Computed values

* freestanding AlN thin film with (0001) orientation and 6 cation layers derived from the wurtzite structure (P63mc), (2×2) surface cell of 33 Å², F⁻ added to the positive face and H⁺ to the negative face, 3 of each: r2SCAN+rVV10 (remark: not checked against measurements) mean bond length of N bound to 3 cations (at the polarization's negative face) 1.81 Å, mean Bader charge of N bound to 3 cations (at the polarization's negative face) -2.36 e, mean bond length of NH bound to 3 cations (at the polarization's negative face) 1.90 Å, mean Bader charge of NH bound to 3 cations (at the polarization's negative face) -1.63 e
* N2O(ads) on Ir(111): detailed balance with unit sticking on rev-vdW-DF2 (remark: this method missed its lab check on binding energies) log10 of the desorption rate constant in s⁻¹ (200 °C) 10.4, log10 of the desorption rate constant in s⁻¹ (300 °C) 11.4, log10 of the desorption rate constant in s⁻¹ (400 °C) 12.1
* C dangling bond (three Si back bonds) near the interface of SiO2 with the polar faces of 4H-SiC, 0.8 Å into the 4H-SiC from interface 2, the C face, (000-1), of 4H-SiC against SiO2, total charge 0, reaction: C• + HF → C-F + H: RPBE (remark: one path at one site in one model; not checked against measurements) forward barrier 3.35 eV, reverse barrier 0.63 eV, reaction energy (final less initial state) 2.72 eV
* Gd-substituted SrTiO3 perovskite (2 Gd replacing Sr, 1 Sr vacancy, 8-f.u. cell), lowest arrangement found, stress-free, space group Pmm2, pseudocubic axes a ≤ b ≤ c: DFT-LDA (remark: not checked against measurements; the cell is polar, so this may be a frozen ferroelectric's response; omits the quantum motion that keeps real SrTiO3 non-polar; includes local shifts around the defects) ionic polarization from formal charges 35.2 μC/cm²
* isolated neutral F–Cd atom pair, lowest-energy state found, classical scattering from the repulsive branch, as a function of c.m. collision energy: scalar-relativistic LDA (remark: not checked against measurements) momentum-transfer cross section (at 100 eV) 3.07 Å², momentum-transfer cross section (at 300 eV) 1.81 Å², momentum-transfer cross section (at 1000 eV) 0.913 Å², momentum-transfer cross section (at 3000 eV) 0.424 Å²
* non-crystalline In–Ga–Zn oxide with [In]:[Ga]:[Zn] = 2:1:1, O atom (bonded to 2 In, 1 Ga and 1 Zn; 3.88 Å from the defect) at interstitial H (charge -1; as H on metal; nearest metals Zn at 1.6 Å, In at 1.8 Å, In at 3.2 Å, In at 3.4 Å and Ga at 3.5 Å): LAK on r2SCAN geometries (remark: such values missed their lab check; a learned potential made the glass; usually not the lowest form at this charge; includes a lasting rearrangement of the glass) quadrupole coupling C_Q of ¹⁷O -1.22 MHz
* InGaZnO4 (P2/m), Pt on Ga's site, with its cations ordered, net spin 0 μB at charge +1 and 1 μB at charge 0: HSE06 + one-dimensional multiphonon theory (remark: such values missed their lab check badly, and real capture can be far faster) direct multiphonon capture cross-section at 300 K (hole capture at charge 0) 4.4e-16 cm², direct multiphonon capture cross-section at 150 K (hole capture at charge 0) 5.9e-16 cm², direct multiphonon capture cross-section at 450 K (hole capture at charge 0) 3.7e-16 cm², direct multiphonon capture coefficient at 300 K (hole capture at charge 0) 3.6e-09 cm³/s, activation energy of the capture cross-section near 300 K (hole capture at charge 0) -0.01 eV
* EtCp(ads) → cyclo[C(CHCH3)CHCHCHCH](ads) + H(ads) on Co(0001): rev-vdW-DF2 C-H distance in the transition state (breaking bond) 1.48 Å, magnitude of the transition state's imaginary frequency (rigid slab) 849 cm-1, net Bader charge on the adsorbate in the transition state -0.58 e, zero-point correction to the forward barrier -0.15 eV
* TiAlN2 (I41/amd), O migration by the interstitial mechanism, at rest O takes a site of N and pushes that atom out, in the slowest direction, along [001]: RPBE + harmonic transition-state theory on rescaled r2SCAN geometries and vibrations (remark: not checked against measurements; most of the impurity would be trapped at vacancies, so a measured diffusivity would be lower) log10 of the diffusivity in m²/s (100 °C) -38.6, log10 of the diffusivity in m²/s (400 °C) -24.2, log10 of the diffusivity in m²/s (800 °C) -17.6, activation energy of diffusion (Arrhenius slope at 400 °C) 2.39 eV, log10 of the diffusion prefactor D0 in m²/s (400 °C) -6.3
* H_i near the SiO2/GaN interfaces (polar faces of GaN), in a-SiO2, 0.1 Å from the SiO2/GaN(000-1) interface (N face, interface 2), bound to 1 N for q = +1 and 1 Si for q = -1: r2SCAN meta-GGA (remark: one site in one model; the H stays a proton, with its electrons on the stack's own atoms; the same calculation in HSE06 missed its lab check) effective correlation energy U (charge 0) -1.15 eV
* cubic diamond (C), interstitial N atom (N_i), most stable geometry for each charge state: HSE06 hybrid DFT relaxation volume (charge -1, Fermi level at the valence band top) 9.9 Å³, relaxation volume (charge -1, Fermi level at the conduction band bottom) 9.0 Å³, slope of the formation energy with tensile biaxial strain in the (001) plane (charge -1, Fermi level at the valence band top, minimum over orientations) -731 meV/%, slope of the formation energy with tensile biaxial strain in the (001) plane (charge -1, Fermi level at the valence band top, maximum over orientations) -64 meV/%, slope of the formation energy with tensile strain under uniaxial stress along [110] (charge -1, Fermi level at the valence band top, minimum over orientations) -362 meV/%, slope of the formation energy with tensile strain under uniaxial stress along [110] (charge -1, Fermi level at the valence band top, maximum over orientations) -8 meV/%
* substitutional Ge at a top-layer Al site of the Al-terminated Al3Ti(110) surface: RPBE on rescaled rev-vdW-DF2 geometries (remark: the same calculation in rev-vdW-DF2 missed its lab check on pure metals) substitution energy (Ge taken from solid Ge, Al returned to solid Al) -0.45 eV, segregation energy (from the like site 5.4 Å deep, negative if this site is favored) -0.45 eV
* otherwise hydrogen-terminated Si(110) surface, band of the Si-H stretch of SiH2 bonded to Ge and Si (2 modes per cell) at the reacting site after the step Si2H6(g) → Si2H5* + H* (at two bonded surface atoms (bare Ge and bare Ge)), simulation cell of 1.3 nm²: rev-vdW-DF2 (remark: not checked against measurements; the product may have lower forms) infrared intensity (per cell, field normal to the surface) 9.0 km/mol
* amorphous TaN with one added Zn atom, initially placed in the largest voids and relaxed, averaged over sites: r2SCAN meta-GGA (remark: not checked against measurements; a learned potential made the glass; the glass settled further at some sites) solution energy (against bulk Zn) 1.31 eV
* methylated amorphous SiO2 (a model of SiOCH), with 2.8 Si-CH3 and 1.4 OH per nm², reaction [CO2]H* + RuO4 → [CO2]ORuO2(OH)* at a full inhibitor layer of HCOOH (bound by HCOOH + OH* → CHO2* + H2O; 1.4 per nm²), less one molecule per cell,, 1.45 nm² cell, gas at 10 Pa: transition-state theory on r2SCAN+rVV10 (remark: not checked against measurements; one patch of a glass that a learned potential made; the slab may have a lower form; with estimated vibrations) log10 of the net rate per site in s⁻¹, ignoring competing reactions (150 °C) -3.1, log10 of the net rate per site in s⁻¹, ignoring competing reactions (250 °C) -2.4, log10 of the net rate per site in s⁻¹, ignoring competing reactions (350 °C) -1.9
* gaseous W(C2Me2)(CO)5, C2Me2: 2-butyne: ωB97M-V//PBE0-D3(BJ) ground-state spin multiplicity 1